Simulation summary

With r²SCAN+D3(BJ), we obtain for Cl6 Li2 Ti1 (R-3) (remark: doubtful) an electron effective mass of 3.54 electron masses. With r2SCAN, we obtain for Cu2 Ga1 Lu1 S4 (I-4) an electron effective mass of 0.29 electron masses. With SOGGA, we obtain for Ba2SrMgZn2Se6 (C2/m) an electron effective mass of 0.39 electron masses. Calculations on ordered Cs0.5Rb0.5Li2Bi (Pmm2) with TASK yield an electron effective mass of 0.26 electron masses.